Crystal & Space group & Theory & Result \\
\hline
V2IrPd & P4/mmm & r2SCAN with spin–orbit coupling & orbital moments (spins along c, V) 0.003 μB; orbital moments (spins along a, V) -0.003 μB \\
Y8IrIn3 & P63mc & r2SCAN & bulk modulus 57 GPa \\